According to PBE0-D3(BJ)//ωB97X-D3(BJ), dissociative electron attachment to gas-phase HfCl3(NCO) forming NCO⁻ and HfCl3 (remark: not checked against measurements) has a 0 K thermochemical threshold energy of 1.99 eV.

At the PBE0-D3(BJ)//ωB97X-D3(BJ) level, the gas-phase ion-pair formation e⁻ + GaMe2(NSi2H6) → GaMe2⁺ + NSi2H6⁻ + e⁻ (remark: not checked against measurements) shows a 0 K thermochemical threshold energy of 7.21 eV.